DFT results

crystal; case; theory; remark; result
gas-phase oxidative addition Ru(PhEt) + SiH2Cl2 → Ru(SiH2Cl)(PhEt)Cl; PhEt: ethylbenzene; collision theory for hard spheres 5 Å across; "not checked against measurements; no saddle was found, and the real rate may be far lower; needs a change of spin, so may be far slower; may be far slower at low pressure"; "log10 of an upper bound on the rate constant in cm³ molecule⁻¹ s⁻¹ (100 °C, singlet path, high-pressure limit) -9.6; log10 of an upper bound on the rate constant in cm³ molecule⁻¹ s⁻¹ (200 °C, singlet path, high-pressure limit) -9.5; log10 of an upper bound on the rate constant in cm³ molecule⁻¹ s⁻¹ (300 °C, singlet path, high-pressure limit) -9.5; log10 of an upper bound on the rate constant in cm³ molecule⁻¹ s⁻¹ (400 °C, singlet path, high-pressure limit) -9.4"
gas-phase ligand-exchange reaction In(CH₃)₃ + Al(C₂H₅)₃ → In(C₂H₅)(CH₃)₂ + Al(C₂H₅)₂(CH₃); -; collision-limit rate theory on ωB97M-V//ωB97X-D3(BJ); "not checked against measurements; no saddle was found, and the real rate may be far lower"; "log10 of an upper bound on the rate constant in cm³ molecule⁻¹ s⁻¹ (100 °C, high-pressure limit) -9.6; log10 of an upper bound on the rate constant in cm³ molecule⁻¹ s⁻¹ (200 °C, high-pressure limit) -9.6; log10 of an upper bound on the rate constant in cm³ molecule⁻¹ s⁻¹ (300 °C, high-pressure limit) -9.5; log10 of an upper bound on the rate constant in cm³ molecule⁻¹ s⁻¹ (400 °C, high-pressure limit) -9.5"
gas-phase ligand-exchange reaction MoO₂F₂ + AlI₃ → MoO₂FI + AlFI₂; -; collision theory for hard spheres 5 Å across; "not checked against measurements; no saddle was found, and the real rate may be far lower; one step's saddle wasn't found in DFT"; "log10 of an upper bound on the rate constant in cm³ molecule⁻¹ s⁻¹ (100 °C, high-pressure limit) -9.7; log10 of an upper bound on the rate constant in cm³ molecule⁻¹ s⁻¹ (200 °C, high-pressure limit) -9.6; log10 of an upper bound on the rate constant in cm³ molecule⁻¹ s⁻¹ (300 °C, high-pressure limit) -9.6; log10 of an upper bound on the rate constant in cm³ molecule⁻¹ s⁻¹ (400 °C, high-pressure limit) -9.6"
gas-phase ligand-exchange reaction AlF₃ + SiH₃N(CH₃)₂ → Al(N(CH₃)₂)F₂ + SiH₃F; -; collision-limit rate theory on PBE0-D3(BJ)//ωB97X-D3(BJ); "not checked against measurements; no saddle was found, and the real rate may be far lower; the pair may be trapped as a complex"; "log10 of an upper bound on the rate constant in cm³ molecule⁻¹ s⁻¹ (100 °C, high-pressure limit) -10.1; log10 of an upper bound on the rate constant in cm³ molecule⁻¹ s⁻¹ (200 °C, high-pressure limit) -10.1; log10 of an upper bound on the rate constant in cm³ molecule⁻¹ s⁻¹ (300 °C, high-pressure limit) -10.0; log10 of an upper bound on the rate constant in cm³ molecule⁻¹ s⁻¹ (400 °C, high-pressure limit) -10.0"
gas-phase formation of In(CH₃O)F₂ and HF from InF₃ and CH₃OH by protonolysis; -; collision-limit rate theory on PW6B95-D3(BJ)//ωB97X-D3(BJ); "the same calculation in ωB97M-V missed its lab check on rates; no saddle was found, and the real rate may be far lower"; "log10 of an upper bound on the rate constant in cm³ molecule⁻¹ s⁻¹ (100 °C, high-pressure limit) -12.7; log10 of an upper bound on the rate constant in cm³ molecule⁻¹ s⁻¹ (200 °C, high-pressure limit) -12.0; log10 of an upper bound on the rate constant in cm³ molecule⁻¹ s⁻¹ (300 °C, high-pressure limit) -11.5; log10 of an upper bound on the rate constant in cm³ molecule⁻¹ s⁻¹ (400 °C, high-pressure limit) -11.2"
gas-phase formation of Ga(NH₂NH)F₂ and HF from GaF₃ and N₂H₄ by protonolysis; -; collision-limit rate theory on PW6B95-D3(BJ)//ωB97X-D3(BJ); "the same calculation in ωB97M-V missed its lab check on rates; no saddle was found, and the real rate may be far lower; the pair may be trapped as a complex"; "log10 of an upper bound on the rate constant in cm³ molecule⁻¹ s⁻¹ (100 °C, high-pressure limit) -13.8; log10 of an upper bound on the rate constant in cm³ molecule⁻¹ s⁻¹ (200 °C, high-pressure limit) -12.8; log10 of an upper bound on the rate constant in cm³ molecule⁻¹ s⁻¹ (300 °C, high-pressure limit) -12.2; log10 of an upper bound on the rate constant in cm³ molecule⁻¹ s⁻¹ (400 °C, high-pressure limit) -11.7"
gas-phase oxidative-addition pathway from Co(CO)₃ + SiH₂Cl₂ to CoH(SiHCl₂)(CO)₃; -; collision-limit rate theory on r²SCAN-D4//ωB97X-D3(BJ); "the same calculation in ωB97M-V missed its lab check on rates; no saddle was found, and the real rate may be far lower; may be far slower at low pressure; a second search found a slower path, over a saddle; the bond is only partly broken in the product"; "log10 of an upper bound on the rate constant in cm³ molecule⁻¹ s⁻¹ (100 °C, high-pressure limit) -9.5; log10 of an upper bound on the rate constant in cm³ molecule⁻¹ s⁻¹ (200 °C, high-pressure limit) -9.5; log10 of an upper bound on the rate constant in cm³ molecule⁻¹ s⁻¹ (300 °C, high-pressure limit) -9.5; log10 of an upper bound on the rate constant in cm³ molecule⁻¹ s⁻¹ (400 °C, high-pressure limit) -9.5"
gas-phase ligand-exchange reaction Al(CH₃)₂Cl + AlI₃ → Al(CH₃)₂I + AlClI₂; -; collision-limit rate theory on r²SCAN-D4//ωB97X-D3(BJ); "not checked against measurements; no saddle was found, and the real rate may be far lower"; "log10 of an upper bound on the rate constant in cm³ molecule⁻¹ s⁻¹ (100 °C, high-pressure limit) -9.8; log10 of an upper bound on the rate constant in cm³ molecule⁻¹ s⁻¹ (200 °C, high-pressure limit) -9.7; log10 of an upper bound on the rate constant in cm³ molecule⁻¹ s⁻¹ (300 °C, high-pressure limit) -9.7; log10 of an upper bound on the rate constant in cm³ molecule⁻¹ s⁻¹ (400 °C, high-pressure limit) -9.6"
gas-phase oxidative addition Rh(EtCp) + SiH4 → RhH(EtCp)(SiH3); -; collision theory for hard spheres 5 Å across; "not checked against measurements; no saddle was found, and the real rate may be far lower; needs a change of spin, so may be far slower; may be far slower at low pressure"; "log10 of an upper bound on the rate constant in cm³ molecule⁻¹ s⁻¹ (100 °C, singlet path, high-pressure limit) -9.4; log10 of an upper bound on the rate constant in cm³ molecule⁻¹ s⁻¹ (200 °C, singlet path, high-pressure limit) -9.3; log10 of an upper bound on the rate constant in cm³ molecule⁻¹ s⁻¹ (300 °C, singlet path, high-pressure limit) -9.3; log10 of an upper bound on the rate constant in cm³ molecule⁻¹ s⁻¹ (400 °C, singlet path, high-pressure limit) -9.2"
homogeneous gas-phase conversion of ScCl₃ to Sc(N(CH₃)₂)Cl₂ by ligand exchange with Al(N(CH₃)₂)3 releasing Al(N(CH₃)₂)2Cl; -; collision theory for hard spheres 5 Å across; "not checked against measurements; no saddle was found, and the real rate may be far lower; the pair may be trapped as a complex"; "log10 of an upper bound on the rate constant in cm³ molecule⁻¹ s⁻¹ (100 °C, high-pressure limit) -9.6; log10 of an upper bound on the rate constant in cm³ molecule⁻¹ s⁻¹ (200 °C, high-pressure limit) -9.6; log10 of an upper bound on the rate constant in cm³ molecule⁻¹ s⁻¹ (300 °C, high-pressure limit) -9.5; log10 of an upper bound on the rate constant in cm³ molecule⁻¹ s⁻¹ (400 °C, high-pressure limit) -9.5"
the gas-phase ligand exchange Al(CH3CH(CH3)O)(CH3)2 + AlCl3 → Al(CH3)2Cl + Al(CH3CH(CH3)O)Cl2; -; collision theory for hard spheres 5 Å across; "not checked against measurements; no saddle was found, and the real rate may be far lower; the pair may be trapped as a complex"; "log10 of an upper bound on the rate constant in cm³ molecule⁻¹ s⁻¹ (100 °C, high-pressure limit) -9.6; log10 of an upper bound on the rate constant in cm³ molecule⁻¹ s⁻¹ (200 °C, high-pressure limit) -9.5; log10 of an upper bound on the rate constant in cm³ molecule⁻¹ s⁻¹ (300 °C, high-pressure limit) -9.5; log10 of an upper bound on the rate constant in cm³ molecule⁻¹ s⁻¹ (400 °C, high-pressure limit) -9.5"
the gas-phase ligand exchange TiCpCl3 + BH3 → TiHCpCl2 + BH2Cl; -; collision-limit rate theory on PW6B95-D3(BJ)//ωB97X-D3(BJ); "not checked against measurements; no saddle was found, and the real rate may be far lower"; "log10 of an upper bound on the rate constant in cm³ molecule⁻¹ s⁻¹ (100 °C, high-pressure limit) -16.4; log10 of an upper bound on the rate constant in cm³ molecule⁻¹ s⁻¹ (200 °C, high-pressure limit) -14.9; log10 of an upper bound on the rate constant in cm³ molecule⁻¹ s⁻¹ (300 °C, high-pressure limit) -13.8; log10 of an upper bound on the rate constant in cm³ molecule⁻¹ s⁻¹ (400 °C, high-pressure limit) -13.1"
the gas-phase ligand exchange ScCl3 + Si2H6 → ScHCl2 + SiH3SiH2Cl; -; collision-limit rate theory on ωB97M-V//ωB97X-D3(BJ); "not checked against measurements; no saddle was found, and the real rate may be far lower"; "log10 of an upper bound on the rate constant in cm³ molecule⁻¹ s⁻¹ (100 °C, high-pressure limit) -26.1; log10 of an upper bound on the rate constant in cm³ molecule⁻¹ s⁻¹ (200 °C, high-pressure limit) -22.2; log10 of an upper bound on the rate constant in cm³ molecule⁻¹ s⁻¹ (300 °C, high-pressure limit) -19.6; log10 of an upper bound on the rate constant in cm³ molecule⁻¹ s⁻¹ (400 °C, high-pressure limit) -17.8"
gas-phase oxidative-addition pathway from Pt(CH₃)₂ + SiH₄ to PtH(SiH₃)(CH₃)₂; -; collision theory for hard spheres 5 Å across; "not checked against measurements; no saddle was found, and the real rate may be far lower; may be far slower at low pressure"; "log10 of an upper bound on the rate constant in cm³ molecule⁻¹ s⁻¹ (100 °C, high-pressure limit) -9.4; log10 of an upper bound on the rate constant in cm³ molecule⁻¹ s⁻¹ (200 °C, high-pressure limit) -9.3; log10 of an upper bound on the rate constant in cm³ molecule⁻¹ s⁻¹ (300 °C, high-pressure limit) -9.3; log10 of an upper bound on the rate constant in cm³ molecule⁻¹ s⁻¹ (400 °C, high-pressure limit) -9.3"
vapor-phase abstraction reaction of SiH₃CH₃ with bromine atoms producing SiH₂CH₃ and HBr; -; collision-limit rate theory on ωB97M-V//ωB97X-D3(BJ); no saddle was found, and the real rate may be far lower; "log10 of an upper bound on the rate constant in cm³ molecule⁻¹ s⁻¹ (100 °C, high-pressure limit) -12.1; log10 of an upper bound on the rate constant in cm³ molecule⁻¹ s⁻¹ (200 °C, high-pressure limit) -11.1; log10 of an upper bound on the rate constant in cm³ molecule⁻¹ s⁻¹ (300 °C, high-pressure limit) -10.4; log10 of an upper bound on the rate constant in cm³ molecule⁻¹ s⁻¹ (400 °C, high-pressure limit) -10.0"
gas-phase ligand exchange ScCp2Cl + BH3 → ScHCp2 + BH2Cl; -; collision-limit rate theory on r²SCAN-D4//ωB97X-D3(BJ); "not checked against measurements; no saddle was found, and the real rate may be far lower"; "log10 of an upper bound on the rate constant in cm³ molecule⁻¹ s⁻¹ (100 °C, high-pressure limit) -25.4; log10 of an upper bound on the rate constant in cm³ molecule⁻¹ s⁻¹ (200 °C, high-pressure limit) -21.8; log10 of an upper bound on the rate constant in cm³ molecule⁻¹ s⁻¹ (300 °C, high-pressure limit) -19.5; log10 of an upper bound on the rate constant in cm³ molecule⁻¹ s⁻¹ (400 °C, high-pressure limit) -17.8"